DFT results

With one-shot HSE06 on r²SCAN+rVV10 orbitals and geometries, we obtain for a free-standing (101) slab of tetragonal (P42/nmc) Hf$_{0.5}$Zr$_{0.5}$O$_2$ with 5 cation layers (indexed with a = 3.6 Å, b = 3.6 Å, c = 5.2 Å, alternating Hf/Zr layers, coverage of 3 HCl per 45 Å² surface cell on each side) (remark: not checked against measurements; the bare film is only metastable; it may have no barrier to the lower form; only metastable) a reaction energy per HCl taken up by the bare film (negative if exothermic) of -1.219 eV. With one-shot HSE06 on r²SCAN+rVV10 orbitals and geometries, we obtain for a free-standing (101) slab of tetragonal (P42/nmc) HfO$_2$ with 5 cation layers (reference cell for hkl: 3.6 × 3.6 × 5.2 Å, adsorbate loading per face: 4 H$_2$O per 45 Å²) (remark: the same calculation in r2SCAN+rVV10 missed its lab check; the bare film is only metastable; it may have no barrier to the lower form; only metastable) a reaction energy per H$_2$O taken up by the bare film (negative if exothermic) of -1.039 eV. Calculations on a free-standing (001) film of 6 cation layers cut from polar orthorhombic (Pca21) ZrO2 (polar axis c, with 1 × (O replaced by NH) on each face per 27 Å² cell, faces named by its polarization as cut) with one-shot HSE06 on r²SCAN+rVV10 orbitals and geometries (remark: not checked against measurements; the film left that phase as it relaxed, and what it became depends on the search; rough, as the bare film leaves this phase) yield a total-energy change per substitution of NH for O on the bare film, with uptake of NH$_3$ and release of H$_2$O (negative when energetically favoured) of 1.104 eV.